* the reaction TaH2(NH3)Cp2* → TaH2(NH2)Cp2* + H* on N-terminated ε-TaN(10-11): RPBE//rev-vdW-DF2 (remark: an adsorbate's ring lies on the surface, and has nearly left its metal; the saddle is mainly another motion than the bond's breaking) forward activation barrier from the adsorbed reactant 1.34 eV
* elementary step CCHCHC* → CHCHC* + C* on an Si-terminated hexagonal MoSi2(10-11) slab: RPBE//rev-vdW-DF2 forward activation barrier from the adsorbed reactant 1.29 eV
* the reaction SiH2OC(CH3)(CHC(CH3)(O))* → SiHOC(CH3)(CHC(CH3)(O))* + H* on Co(0001): rev-vdW-DF2 (remark: this method missed its lab check; the barrier may be far too high, as the path may not begin at the reactant's lowest pose) forward activation barrier from the adsorbed reactant 0.27 eV
* Rh(acac)(CO)2* → Rh(CO)2* + acac* on Rh(211) with 5.6 Al per nm² preadsorbed, 1.78 nm² cell, acac: acetylacetonate: optB88-vdW//rev-vdW-DF2 (remark: the same calculation in rev-vdW-DF2 missed its lab check on clean surfaces' barriers; it may split as it lands; the barrier may be too high, as the path starts above the reactants' lowest state; further bonds break past the saddle) forward activation barrier from the adsorbed reactant 1.64 eV
* the reaction HCOOH* → COOH* + H* on Ru(10-15) precovered with 8.9 O per nm², 1.35 nm² cell: RPBE//rev-vdW-DF2 (remark: the layer rearranges into a higher form than its reference, and a lower one may exist; the search may have missed a lower arrangement of the layer) forward activation barrier from the adsorbed reactant 1.06 eV, activation energy of the reverse reaction from the separately adsorbed products 0.45 eV
* dissociation of adsorbed HCHO into adsorbed CH2 and O on Ir(111) at an EtCp precoverage of 1.9 nm⁻², slab cell with a surface area of 1.61 nm²: optB88-vdW//rev-vdW-DF2 (remark: the same calculation in rev-vdW-DF2 missed its lab check on clean surfaces' barriers) forward activation barrier from the adsorbed reactant 0.95 eV
* Si2H6* → SiH3SiH2* + H* elementary reaction on Si-terminated IrSi ((011) facet, axes b < a < c) with an Si precoverage of 7.6 per nm², slab cell with a surface area of 1.57 nm²: optB88-vdW//rev-vdW-DF2 (remark: the same calculation in rev-vdW-DF2 missed its lab check on clean surfaces' barriers) forward activation barrier from the adsorbed reactant 0.21 eV, activation energy of the reverse reaction from the separately adsorbed products 1.24 eV, apparent activation energy relative to the gas-phase reactant -0.30 eV
* reaction MoH2(EtCp)2* → MoH(EtCp)2* + H* on Mo(110) precovered with 9.1 NH per nm², slab cell with a surface area of 1.75 nm²: r2SCAN+rVV10//rev-vdW-DF2 (remark: the same calculation in rev-vdW-DF2 missed its lab check on clean surfaces' barriers; the layer rearranges into a higher form than its reference, and a lower one may exist; an adsorbate's ring lies on the surface, and has nearly left its metal; the layer has a lower arrangement that the search missed; the barrier may be far too high, as the path may not begin at the reactant's lowest pose) forward activation barrier from the adsorbed reactant 0.37 eV
* reaction SiH3N(C(CH3)(NCH(CH3)2))(CH(CH3)2)* → SiH2N(C(CH3)(NCH(CH3)2))(CH(CH3)2)* + H* on Ni/Si-terminated NiSi(010) (axes b < a < c): r2SCAN+rVV10//rev-vdW-DF2 (remark: the same calculation in rev-vdW-DF2 missed its lab check; a lower, chelated state may have been missed) forward activation barrier from the adsorbed reactant 0.05 eV
* the reaction AlH(Me-amd)* → Al(Me-amd)* + H* on Al/Cu-terminated η2-CuAl(001) (axes b < c < a), Me-amd: N,N'-dimethylacetamidinate: r2SCAN+rVV10//rev-vdW-DF2 (remark: the same calculation in rev-vdW-DF2 missed its lab check; the barrier may be too low, as DFT didn't follow the whole path) forward activation barrier from the adsorbed reactant 1.34 eV
* CH3CH2CH2CH3* → CH3CH2CH2CH2* + H* step on the (101) face of Al/Cu-terminated θ-CuAl2: rev-vdW-DF2 (remark: this method missed its lab check) forward activation barrier from the adsorbed reactant 1.58 eV, apparent activation energy relative to the gas-phase reactant 1.24 eV
* reaction HfH(NH2)CpCl* → Hf(NH2)CpCl* + H* on Hf/N-terminated HfN(100): optB88-vdW//rev-vdW-DF2 (remark: the same calculation in rev-vdW-DF2 missed its lab check) forward activation barrier from the adsorbed reactant 0.97 eV
* the reaction SiI3OCH3* → SiI2OCH3* + I* on Si-terminated ZrSi2(021) (axes c < a < b): RPBE//rev-vdW-DF2 (remark: the reactant is unbound in this method, so this means little) forward activation barrier from the adsorbed reactant 0.24 eV
* reaction SiH2Cl2* → SiH2Cl* + Cl* on Si-terminated CoSi2(111) precovered with 0.7 iPr-dad per nm², 1.49 nm² cell, iPr-dad: 1,4-diisopropyl-1,4-diazabutadiene: RPBE//rev-vdW-DF2 (remark: the reactant is unbound in this method, so this means little) forward activation barrier from the adsorbed reactant 0.79 eV
* CH2N(ads) → HCN(ads) + H(ads) on RuAl(110) with mixed Al/Ru termination: optB88-vdW//rev-vdW-DF2 (remark: the same calculation in rev-vdW-DF2 missed its lab check) forward activation barrier from the adsorbed reactant 0.89 eV
* Al(C2H5)3Cl* → Al(C2H5)2Cl* + C2H5* step on Al-terminated D0₂₃ ZrAl3(110): RPBE//rev-vdW-DF2 forward activation barrier from the adsorbed reactant 0.51 eV
* elementary step AlH2(N(CH3)2)* → AlH(N(CH3)2)* + H* over the Al-terminated Ni2Al3(10-11) slab: r2SCAN+rVV10//rev-vdW-DF2 (remark: the same calculation in rev-vdW-DF2 missed its lab check) forward activation barrier from the adsorbed reactant 0.55 eV, apparent activation energy relative to the gas-phase reactant -2.31 eV
* reaction Al(CH3)* → Al* + CH3* on Al/Ni-terminated NiAl(110) precovered with 5.3 Al(CH3) per nm², slab cell with a surface area of 0.94 nm²: optB88-vdW//rev-vdW-DF2 (remark: the same calculation in rev-vdW-DF2 missed its lab check on clean surfaces' barriers) forward activation barrier from the adsorbed reactant 1.71 eV, activation energy of the reverse reaction from the separately adsorbed products 0.42 eV, transition-state destabilisation relative to the clean surface, both energies referenced to the gas (positive = less stable) 0.17 eV
* the reaction HfBr2* → HfBr* + Br* on Si-terminated HfSi(210) (axes b < c < a): r2SCAN+rVV10//rev-vdW-DF2 (remark: the same calculation in rev-vdW-DF2 missed its lab check) forward activation barrier from the adsorbed reactant 1.24 eV
* reaction RhF6* → RhF5* + F* on Si-terminated MnP-type RhSi(011) (axes b < a < c) precovered with 10.1 F per nm², slab cell with a surface area of 1.58 nm²: r2SCAN+rVV10//rev-vdW-DF2 (remark: the same calculation in rev-vdW-DF2 missed its lab check on clean surfaces' barriers; the surface itself rearranges; it may split as it lands; the layer has a lower arrangement that the search missed; the saddle has no imaginary mode on a rigid slab; a structure isn't fully relaxed; the layer rearranges into a higher form than its reference, and a lower one may exist; may include a further rebuilding of the surface) forward activation barrier from the adsorbed reactant 0.07 eV